Simulation summary

crystal & symmetry & functional & result & expt. \\
\hline
Zn4TiW3O12 & Cm & r²SCAN & ε$_∞$ (r2SCAN) 5.41 & - \\
cadmium germanium arsenide & Pna2$_1$ & r²SCAN & shear modulus G 31 GPa; elastic modulus 79 GPa & CdGeAs2 (I-42d): shear modulus 28 GPa, Young's modulus 74 GPa \\
Ta$_4$WSe$_2$ & I4/mmm & r2SCAN+D4 & bulk elastic modulus 85 GPa & - \\
Cd$_2$In$_2$Se$_5$ & R3m & r2SCAN+U+rVV10 & ρ 5.67 g/cc; signed distance to the hull of all other phases (positive above) 42 meV/atom & - \\